First-principles data

At the r2SCAN+rVV10 level, AgGeF5 [I-4] shows a net spin moment of 0.00 μB/atom.
At the r²SCAN level, LiSiC2 [P-3m1] shows a net spin moment of 0.00 μB/atom.
According to r²SCAN, CsCa(N3)Cl2 [Pnma] has a net spin moment of 0.00 μB/atom.
According to r2SCAN+rVV10, CsPdTlP2 [Cmcm] has a net spin moment of 0.00 μB/atom.
At the r2SCAN+D4 level, Nb3SeBr7 [P3m1] shows a net spin moment of 0.00 μB/atom.
At the r²SCAN level, TlCuTe [P2_13] shows a net spin moment of 0.00 μB/atom.
At the r2SCAN+rVV10 level, β-ZrI2 shows a net spin moment of 0.00 μB/atom.
At the r²SCAN level, LuAlF6 [R-3] shows a net spin moment of 0.00 μB/atom.
At the r²SCAN level, Ca3Sc2Ge3O12 [Ia-3d] shows a net spin moment of 0.00 μB/atom.
At the r²SCAN level, Pt2B [Pnnm] shows a net spin moment of 0.00 μB/atom.
At the r²SCAN level, LiCu2TaTe4 [P-42m] shows a net spin moment of 0.00 μB/atom.
At the r²SCAN level, Ni3In2Ge [P-6m2] shows a net spin moment of 0.00 μB/atom.